First-principles data

We ran GGA-PBEsol on the cubic AlCuNiCo(110) surface (#216) (7.9 Å thick) and found that its work function is 4.88 eV.
When the rhombohedral LuNaSe2(11-20) surface (#166) (4.0 Å thick) is calculated with r2SCAN+SOC, the surface energy is 0.61 J/m2.
When Sb_Sn in tetragonal SnCu2Au2 (#127) (site fraction 1/6) is calculated with SOGGA (remark: doubtful: it includes the strain energy of another functional's geometry), the substitution energy is 0.45 eV.
When trigonal Sn3TaS7Se (#156) is calculated with rVV10, the density of states within about 0.4 eV of the Fermi level is 0.238 states/eV per atom.
When rhombohedral AlCoTi2 (#160) is calculated with EAM (force field) (remark: doubtful: it relaxed to a cell whose proportions differ from the given one's by over 8%), the shear modulus (Hill average) is 36.28 GPa, the Young's modulus (Hill average) is 97.00 GPa, the elastic constant C11 is 171.3 GPa, the elastic constant C12 is 79.11 GPa, the elastic constant C13 is 58.89 GPa and the elastic constant C33 is 158.1 GPa.
When Sr_Ce in hexagonal Al3Ni2Ce (#191) (site fraction 1/6) is calculated with r²SCAN, the density of states within about 0.4 eV of the Fermi level is 1.177 states/eV per atom.
We ran HSE06 on monoclinic FeMn3B4 (#6) and found that its density of states within about 0.4 eV of the Fermi level is 0.239 states/eV per atom, its spin polarisation near the Fermi level is 13.66 % and its largest spin moment on one atom is 2.740 μB.
We ran r²SCAN on Mo substituting for Nb in NbNi9Cu2 (P4/mmm) (1 in 4) and found that its lattice constant a is 3.561 Å, its lattice constant c is 10.52 Å, its mean distance from the doped site to its 12 nearest neighbours is 2.514 Å and its change in volume per atom is -0.371 %.
We ran GGA-PBEsol on monoclinic SnMgSi2O6 (#15) and found that its volume is 13.3 Å³/atom.
We ran PET-MAD-S 1.6 (machine-learned potential) on WRuB4 (P-6m2) and found that its bulk modulus is 267 GPa.
We ran r²SCAN on monoclinic LaCaO4 (#8) and found that its computed band gap is 0.00 eV.
When Vac_Ta^{0} (6-fold site) in tetragonal Ta3Si2 (#127) (30-atom simulation cell, Si-rich chemical potentials) is calculated with PET-MAD-S 1.6 (machine-learned potential), the defect formation energy is 1.25 eV.
We ran MVS on tetragonal BiVLu2O8 (#82) (remark: doubtful) and found that its hole mass (harmonic mean over directions) is 2.778 m_e.
We ran GGA-PBEsol on Cu_Cd (site 3 of 3) in triclinic HfGa2Cd3O8 (#1) (site fraction 1/6) (remark: doubtful: it relaxed to a cell whose proportions differ from the given one's by over 8%) and found that its net spin moment of the cell is 1 μB and its largest spin moment on one atom is 0.568 μB.
When the (11-20) surface of In3AlP4 (R-3m) (9.5 Å film) is calculated with MS-PBEl, the work function is 4.79 eV.
When Sc substituting for Y in YNiIn (P31m) (1 in 9) is calculated with rev-vdW-DF2 (remark: doubtful: it includes the strain energy of another functional's geometry), the substitution energy is 0.25 eV.